Calculated properties

crystal, symmetry, case, theory, remark, result
the aqueous cleavage of the Si-O bond of Si(OH)3-OSO2OH (a cluster model of SiO2 in sulfuric acid) by HO2⁻ (keeping its O-O bond), -, "3 further explicit waters, etchant at 1 mol/L, associative path", PBE0-D3(BJ)/SMD//B3LYP-D4, this method missed its lab check; the change with temperature is unreliable, log10 of the Eyring rate constant per bond (s⁻¹) at 80 °C and 1 M etchant 5.2
transition state for diffusion of F into the stepped Rh(211) surface, -, "5.6 F nm⁻² adsorbed layer with 4 atoms per cell, most weakly bound atom, between its lowest-energy site at depth 0 to 2.15 Å and that at depth 2.15 to 4.3 Å, other atoms of the layer left on the surface", rev-vdW-DF2, the saddle leads to a state with a displaced host atom, vibrational wavenumber of F in the frozen host (lower of two modes normal to the path) 315 cm-1; higher of the two F vibrational frequencies perpendicular to the path (host atoms fixed) 391 cm-1
the gas-phase protolysis RuF5 + CH3OH → Ru(CH3O)F4 + HF, -, -, PBE0-D3(BJ)//ωB97X-D3(BJ), the same calculation in ωB97M-V missed its lab check on transition metals' reaction enthalpies, ΔHr(T = 298 K) -73.4 kJ/mol
amorphous In-Zn mixed oxide with a molar In-to-Zn ratio of 1:5, -, "O atom (neighbours Zn at 2.07 Å (which has 4 O), In at 2.11 Å (4 O), In at 2.12 Å (4 O), Zn at 2.23 Å (4 O); 2.32 Å from the defect) at an O vacancy (charge +2; the missing O was bonded to 3 In and 1 Zn; nearest metals In at 2.3 Å, In at 2.4 Å, In at 2.7 Å, Zn at 2.8 Å and Zn at 3.2 Å)", HSE06 ΔSCF on r²SCAN geometries, "not checked against measurements; a learned potential made the glass; without the cell's charged background, about 0.2 eV higher per unit of positive charge", O 1s BE shift vs. mean O BE of the defect-free film 0.72 eV
molybdenite (molybdenum(IV) sulfide), "P6_3/mmc, #194", "(N_S + Re_Mo) complex, 2H polytype, at the measured lattice, charge 0, Cs symmetry, local vibrational mode: the highest of 4", r²SCAN, -, harmonic wavenumber shift Δν for ¹⁵N-for-¹⁴N substitution at the defect's nitrogen atom -17.5 cm-1
A-type lanthanum(III) oxide, -, "(Al_La + V_O) complex, charge +1, spin 1/2, on the O site with 6 La at a mean 2.73 Å, about Cs symmetry, nucleus: La with 6 O at 2.34 to 2.77 Å, 3.89 Å from the atom with the most spin, mean of 2 alike", r²SCAN on HSE06 geometries, the isotropic part lacks core polarization, ¹³⁹La Fermi contact hyperfine coupling 207 MHz; b(¹³⁹La) (A∥ = a_iso + 2b) 23.6 MHz
gaseous GaMe2F, -, name: fluorodimethylgallium, G0W0@ωB97X-D3(BJ)//ωB97X-D3(BJ), not checked against measurements, "negative of the energy of occupied level 8 relative to vacuum, counted from the highest, degenerate levels grouped 26.4 eV; negative of the energy of occupied level 9 relative to vacuum, counted from the highest, degenerate levels grouped 34.6 eV"
ordered Hf0.5Zr0.5O2, "Pc, #7", "(Ga_Hf + La_Hf) complex, polar orthorhombic phase, Hf and Zr in alternate (001) planes, charge -2, atom: O with 2 Zr at 2.02 to 2.21 Å and 1 Hf at 2.06 Å, 2.9 Å from the defect", HSE06 ΔSCF on r²SCAN geometries, such values missed their lab check, O 1s BE shift referenced to the same crystallographic site in the pristine host -1.14 eV; ΔEB(O 1s) relative to the perfect-crystal O site average -0.89 eV
"dangling bond on a germanium atom with two Ge and one O nearest neighbors, in the vicinity of the HfO2/Ge(001) interface", -, "0.4 Å into the Ge from interface 2, the lower (001) face of Ge against HfO2, total charge -1, reaction: Ge-H + H in a bond of the channel → bare Ge + H2", r²SCAN + harmonic transition-state theory, one path at one site in one model; the bonds that change differ from those named; may include a change elsewhere in the stack; an end point may not be fully relaxed; the path dips below its start; the reactants have a lower arrangement; only H's modes are counted; no tunnelling; not checked against measurements, "kf,H/kf,D at 125 °C 2.8; kf,H/kf,D at 400 °C 2.0"
SiO2 on Si(001) under 1.5% biaxial tensile strain, -, O atom (bonded to 2 Si at 1.60 to 1.62 Å with an angle of 149°; 4.3 Å from the defect's centre; 4.2 Å into the amorphous SiO2 from the other interface) at interstitial H (charge -1; 5.3 Å into the amorphous SiO2 from the interface) in a stack, HSE06 ΔSCF, atoms' shifts narrowly missed their lab check; one small model of the interface, "EB(O 1s, with defect) − EB(O 1s, same atom without defect) -0.53 eV"
gaseous Co(C7H9N)2(hfac)2 (C7H9N has SMILES CCc1ccncc1), -, "from the solid, SG P21/c, 2 formula units in the primitive cell, crystallographic disorder modelled as ordered", rev-vdW-DF2, -, dipole moment μ 0.04 D; mean bond length ⟨d(Co–O)⟩ 2.021 Å; mean bond length ⟨d(Co–N)⟩ 2.116 Å
low-cristobalite SiO2(101) (single-silanol coverage: 4.9 nm⁻²), -, "band of the Si-O stretch of O bonded to Hf and Si (mixed with the Hf-O stretch of O bonded to Hf and Si; one mode per cell) at the reacting site after the step O-SiMe3* + HfCl4 → O-HfCl3* + SiMe3Cl (earlier: SiMe3(NMe2) binds at O-H and loses NMe2 as HNMe2), computational cell 1.6 nm² in area", r²SCAN+rVV10, the product may have lower forms, "⟨d⟩ of the stretching bonds 1.620 Å; interatomic force constant along the bond axis, from the Cartesian Hessian 23.4 eV/Å²; proportion of the band due to the named motion 53 %"
a-Al2O3/β-Ga2O3(-201), -, O atom (bonded to 1 H at 0.96 Å and 3 Ga at 1.95 to 2.22 Å; bonded to the added H; 3.2 Å into the β-Ga2O3 from the interface) at interstitial H (charge +1; 4.0 Å into the β-Ga2O3 from the interface) in a stack, HSE06 ΔSCF, atoms' shifts narrowly missed their lab check; one small model of the interface; the glass has partly ordered, O 1s core-level shift relative to the mean line in defect-free β-Ga2O3 2.33 eV
Cu(hfac)(vtms) adsorbed on Al-terminated θ-CuAl2(001) precovered with 13.7 H per nm², -, "1.83 nm² cell, hfac: hexafluoroacetylacetonate, vtms: vinyltrimethylsilane, SiC5H12", rev-vdW-DF2, "the surface itself rearranges; the layer rearranges into a higher form than its reference, and a lower one may exist; it may split as it lands; may include a further rebuilding of the surface", nearest surface Al distance from adsorbate Cu 2.53 Å; nearest surface Al distance from adsorbate O 1.82 Å; nearest surface Al distance from adsorbate C 2.08 Å; longest Cu–C bond in the adsorbed species 2.15 Å; max. C-C bond length (adsorbate) 1.53 Å; longest C–Si bond in the adsorbed species 1.90 Å
HfN, Fm-3m, "free-standing 1.12 nm thick (110) film, 7 atomic layers", r²SCAN, "this method missed its lab check on elements' work functions; magnetic here, unlike the bulk, perhaps spuriously", WF 3.87 eV
"loss of the ethylcyclopentadienyl ligand from adsorbed Al(CH3CH(CH2)CH3)2(EtCp), giving Al(CH3CH(CH2)CH3)2* and EtCp*, on Al-terminated Ni2Al3(10-11)", -, -, optB88-vdW//rev-vdW-DF2, "the same calculation in rev-vdW-DF2 missed its lab check; an adsorbate's ring lies on the surface, and has nearly left its metal", reaction barrier measured from the adsorbed reactant 0.15 eV
the aqueous cleavage of the Ti-O bond of TiF3-OSi(OH)3 (a cluster model of a silicate of Ti) by HF, -, "3 further explicit waters, etchant at 1 mol/L, a path on which the metal first binds the new group", LC-ωPBE-D3(BJ)/SMD//B3LYP-D4, "this method missed its lab check; the change with temperature is unreliable; the metal has fewer neighbors than in many solids, so may react far more easily than its film; the metal may hold too few waters; ωB97M-V's barriers on metals are below measured ones; forms with a further bridge, which can be much lower, were left out", log10 of the Eyring rate constant per bond (s⁻¹) at 80 °C and 1 M etchant 7.2
zinc(II) oxide, -, "Sn_Zn, N↑ − N↓ equivalent to 0 μB at q = +2 and 1 μB at q = +1", HSE, "from an extrapolated curve; such barriers missed their lab check, and real ones can be far lower", "classical thermal barrier for electron capture from the 1D configuration-coordinate model, starting charge state +2 0.01 eV; Marcus electron-capture barrier, q = +2 0.03 eV; classical hole capture barrier at charge +1 from the configuration coordinate diagram 0.84 eV; activation barrier for capture of a hole at charge +1, Marcus model 2.06 eV"
"amorphous mixed oxide of indium, gallium and zinc in the atomic proportions 3:1:1", -, "O atom (bonded to 4 In; to 3 In and 1 Ga without the defect; 2.18 Å from the defect) at an O vacancy with one H 2.8 Å away (charge -1; as H on metal; the missing O was bonded to 3 In and 1 Ga; the metals nearest to the vacant site are Ga at 1.4 Å, In at 2.0 Å, In at 2.5 Å, In at 3.6 Å and Ga at 3.9 Å)", r²SCAN, "not checked against measurements; a learned potential made the glass; metals trap two of the electrons, and in HSE06 such forms are almost never as stable as charge +1; without the cell's charged background, about 0.2 eV higher per unit of positive charge; with the core hole its sign may differ", initial-state oxygen 1s core-electron binding energy minus its mean value in the film without defects -0.25 eV; initial-state oxygen 1s core-electron binding energy minus that of the same atom without the defect -0.24 eV
"amorphous mixed oxide of indium, gallium and zinc in the atomic proportions 1:2:1", -, "O atom (bonded to 1 Ga and 3 Zn at 1.91 to 2.08 Å), pristine, quenched model 5", HSE06 on r²SCAN geometries, such values missed their lab check; a learned potential made the glass, ¹⁷O quadrupolar coupling constant C_Q 1.40 MHz
SiHMe3 adsorbed on bare Cu2O(111), -, "coverage 0.81 per nm², intact", RPBE-D3//r²SCAN+rVV10, "not checked against measurements; at best metastable, as a reacted form is lower in r2SCAN+rVV10", adsorption energy (negative if bound) -1.27 eV
polar Pca2₁ ZrO2 with cation-site fractions of 6.25% Sr and 12.5% Nb, -, "no applied stress, one quasirandom Zr26Nb4Sr2O64 supercell, single-domain homogeneous reversal by way of the T phase (P4_2/nmc)", r²SCAN+rVV10, not checked against measurements; the tetragonal structure is distorted, "polarisation switching barrier 25.2 meV per formula unit; energy of the polarization-reversed state with respect to the starting state, for a fixed dopant arrangement -16.8 meV per formula unit; c-axis spontaneous polarization, half the polarization change on switching 50.1 μC/cm2"
gaseous AsH(hmds), -, name: (bis(trimethylsilyl)amido)hydridoarsenic, ωB97M-V//ωB97X-D3(BJ), not checked against measurements, adiabatic electron affinity 1.33 eV
one F atom replacing one O atom in amorphous In-Ga-Zn oxide (In:Ga:Zn atomic ratio 1:1:2), -, -, HSE06 (relaxed in HSE06), a learned potential made the glass; not checked against measurements, "standard deviation over sites of the Fermi level, counted upwards from the conduction band minimum, at which the ion takes two electrons and parts into a neutral O vacancy and a distant ion (charge +1) 0.22 eV"
monoclinic zirconium oxide, "P2_1/c, #14", "Mn_Zr, N↑ − N↓ equivalent to 3 μB at q = 0 and 4 μB at q = -1", DD-r²SCAN, such values missed their lab check, "lattice relaxation energy in charge state 0, starting from the relaxed structure of charge state -1 1.25 eV; mean number of phonons emitted (Huang–Rhys factor) on relaxing in charge state 0 from the charge -1 geometry 26; effective harmonic phonon energy of the q = 0 potential energy curve in the 0/-1 configuration coordinate diagram 43 meV; lattice relaxation energy in charge state -1, starting from the relaxed structure of charge state 0 1.42 eV; mean number of phonons emitted (Huang–Rhys factor) on relaxing in charge state -1 from the charge 0 geometry 31; effective harmonic phonon energy of the q = -1 potential energy curve in the 0/-1 configuration coordinate diagram 41 meV"
β-ZrF4(-111), -, "reaction ZrI3* + F* + SiI4(g) → ZrI4* + SiFI3(g) at a top Zr atom (originally bonded to 6 F), 1.80 nm² cell", r²SCAN+rVV10, not checked against measurements, reaction energy of the ligand's uptake 0.56 eV
antiferrodistortive strontium titanium oxide, -, "Cr_Ti, charge 0, spin 1, about C1 symmetry, nucleus: Ti with 6 O at 1.87 to 2.06 Å, 3.86 Å from the atom with the most spin, mean of 2 alike", r²SCAN on HSE06 geometries, some of the distortion may be the host's own, spin density integrated over the atom's Voronoi cell 0.010 electrons
cobalt metal, "Fm-3m, #225", "self-supporting film (orientation (111), thickness 4 nm), 20-layer slab at 300 K, current in the [10-1] direction, from site projections within atomic spheres", GGA-PBEsol, a lower magnetic state may have been missed, fraction of the ballistic conductance carried by layer 1 from the top 4.7 %; fraction of the ballistic conductance carried by layer 2 from the top 4.1 %; fraction of the ballistic conductance carried by layer 3 from the top 5.3 %; fraction of the ballistic conductance carried by layer 4 from the top 4.9 %; fraction of the ballistic conductance carried by layer 5 from the top 5.3 %; fraction of the ballistic conductance carried by layer 6 from the top 5.0 %
pristine Ni(111), -, "ordered monolayer of C6H6O (R-OH → RO* + ½ H2, R = phenyl), 3.85 molecules/nm², 2 per cell", BEEF-vdW on rev-vdW-DF2 geometries, "not checked against measurements; a ring has leant over, and binds through its carbons", energy change per molecule on reaction of the gas with the uncoated surface (negative if energy is released) -0.37 eV
"breaking of the Ta-O bond in a cluster model of Ta2O5, TaO(OH)2-OTaO(OH)2, on reaction with HF2⁻ in the aqueous phase", -, "1 M etchant, 4 extra explicit solvent waters, competing path to the lowest found, bond from metal to incoming group forms first", PBE0-D3(BJ)/SMD//B3LYP-D4, "this method missed its lab check; rough, as a constrained structure stands in for a saddle; the metal has fewer neighbors than in many solids, so may react far more easily than its film; the metal may hold too few waters; ωB97M-V's barriers on metals are below measured ones; forms with a further bridge, which can be much lower, were left out", maximum Gibbs energy rise from the reactants or any minimum to a later transition state at 25 °C 61.8 kJ/mol
Al6Re, "Cmcm, #63", "(N_i + V_Al) complex, vacancy on the 8f Al site, in a hole beside the vacant site", r²SCAN, "only metastable, as the same atoms are lower as a pair", relaxation volume in a 224-site supercell 5.6 Å3; shortest defect–Al distance 1.81 Å; N–vacancy-centre distance 2.29 Å
the reaction Al(iPr-amd)(C2H5)2* → Al(C2H5)2* + iPr-amd* on Al/Cu-terminated η2-CuAl(001) (axes b < c < a), -, "iPr-amd: N,N'-diisopropylacetamidinate", r²SCAN+rVV10//rev-vdW-DF2, the same calculation in rev-vdW-DF2 missed its lab check, "reaction barrier measured from the adsorbed reactant 0.01 eV; apparent activation barrier, referenced to the gas-phase reactant -1.30 eV"